First-principles data

compound  space group  system  method  remark  result
BrHORb2(0 1 0) surface  P21/m  8.8-Å-thick slab  HSE06  -  surface energy 0.20 J/m2
Au3Ni(1 1 0) surface  P4/mmm  6.1-Å-thick slab  HSE06  doubtful  density of states within about 0.2 eV of the Fermi level 0.346 states/eV per atom
Ag2GeK2S4(0 0 1) surface  Fddd  20.7-Å-thick slab  r2SCAN  -  ionization energy 5.04 eV
Cl6CsInV(11-20) surface  P312  13.0-Å-thick slab  r2SCAN+rVV10  not the ground state  surface energy 0.34 J/m2
Co10Fe3Mn  Pm  -  MEAM (force field)  -  shear modulus (Hill average) 74.10 GPa; Young's modulus (Hill average) 196.8 GPa; highest zone-centre vibration of the computed cell 278.5 cm⁻¹; energy of mixing from Mn2Co5 and Fe2Co5 in the R-3m structure -2.900 meV/atom; Poisson's ratio (Hill average) 0.328; longitudinal speed of sound in a polycrystal 5.822 km/s
Cu5Ti  F-43m  point defect V_{Ti}[0], periodic cell with 24 atoms  LDA  doubtful: the average over energy may be far from the value at the Fermi level itself, and can even change the other way  density of states within about 0.4 eV of the Fermi level 0.595 states/eV per atom
CaN6Y3Zr2  C2/m  point defect V_{N}[0] (next to 1 Ca, 3 Y and 2 Zr), periodic cell with 36 atoms  r2SCAN  -  density of states within about 0.4 eV of the Fermi level 0.172 states/eV per atom
As4HfPd4Zr2  P1  point defect Zr_{i}[0], periodic cell with 33 atoms  v2-sregTM  -  density of states within about 0.4 eV of the Fermi level 0.402 states/eV per atom
AsCuGeTe  R3m  point defect V_{Ge}[0], periodic cell with 28 atoms  r2SCAN+SOC  -  density of states within about 0.4 eV of the Fermi level 0.350 states/eV per atom
As2Ga6PSb3  P3m1  point defect Sb_{P}[0], periodic cell with 48 atoms  AM05  -  computed gap between filled and empty levels 0.000 eV
F12Mo2NbV  I4/mmm  -  PBEsol  not the ground state; doubtful: two programs disagree under PBEsol  volume 16.3 Å³/atom
Ir2SnU2  P4/mbm  -  PBEsol+SOC  doubtful  density of states within about 0.4 eV of the Fermi level 1.831 states/eV per atom; largest spin moment on one atom 0.636 μB; largest orbital moment on one atom, in size 1.060 μB
LiSnBr3  R3c  (11-20) surface, 14.4 Å film  BEEF-vdW  -  ionization energy 6.60 eV
AgAuSn  F-43m  point defect Sn_{i}[0], 24 atoms per supercell, pure elements as reference  mBEEF  doubtful: it includes the strain energy of another functional's geometry  defect formation energy 1.14 eV
S7Sn3TeTi  P3m1  point defect Se_{S} (site 2 of 7), site fraction 1/21  r2SCAN+D3(BJ)  -  density of states within about 0.4 eV of the Fermi level 0.273 states/eV per atom
Fe8Mo3Sc  P3m1  -  r2SCAN  doubtful  density of states within about 0.4 eV of the Fermi level 0.822 states/eV per atom; spin polarisation near the Fermi level 12.17 %; largest spin moment on one atom 2.750 μB